evGW0@r²SCAN predicts that trigonal Al₂BP₂As in #156 (-0.5% biaxial strain in the (10-10) plane) has a computed minimum direct band gap of 2.301 eV.